| Crystal | Case | Method | Remark | Result |
|---|---|---|---|---|
| gaseous CoCp(CO)(SMe2) | name: carbonyl(cyclopentadienyl)(dimethyl sulfide)cobalt | PBE0-D3(BJ)//ωB97X-D3(BJ) | not checked against measurements | vertical photodetachment energy of the anion (loosely associated fragments) 1.46 eV |
| gaseous MoCl(NCMe) | name: (acetonitrile)chloromolybdenum | ωB97M-V//ωB97X-D3(BJ) | not checked against measurements | VDE of the anion after isomerisation 1.89 eV |
| gaseous PdCp2 | name: bis(cyclopentadienyl)palladium | r²SCAN-D4//ωB97X-D3(BJ) | not checked against measurements; lacks the spin-orbit correction | VDE of the anion after isomerisation 1.87 eV |
| gaseous GaMe3(thf) | name: trimethyl(tetrahydrofuran)gallium | PBE0-D3(BJ)//ωB97X-D3(BJ) | not checked against measurements; the ion is at best metastable | vertical photodetachment energy of the anion (loosely associated fragments) 0.87 eV |